## NbSeS (R3m), 1 + 1 superlattice
GFN1-xTB (tight binding) results
remark: doubtful: it relaxed to a cell whose proportions differ from the given one's by over 8%
bulk modulus: 69 GPa

## TaMoVCrC₂ (Pm), 1 + 1 superlattice
PET-OMat-S (machine-learned potential) results
bulk modulus: 256 GPa

## CsAg₂I₂Br (Cmcm)
SevenNet-l3i5 (machine-learned potential) results
bulk modulus: 6 GPa

## CrRu₂ZnGa (Pmmn), 2 + 2 superlattice
MACE-MPA-0 (machine-learned potential) results
bulk modulus: 183 GPa

## SrCuAlN (P4/nmm)
PET-MAD-S 1.6 (machine-learned potential) results
bulk modulus: 81 GPa

## Bi₂Se₂ICl (P3m1), 2 + 2 superlattice
PET-OMat-S+D3(BJ) (machine-learned potential) results
bulk modulus: 23 GPa

## W4BC (Pca21), 2 + 2 superlattice
PET-MAD-S 1.6 (machine-learned potential) results
bulk modulus: 307 GPa

## Mn₂Co₄AlGe (P4/mmm), 1 + 1 superlattice
PET-OMat-S (machine-learned potential) results
bulk modulus: 218 GPa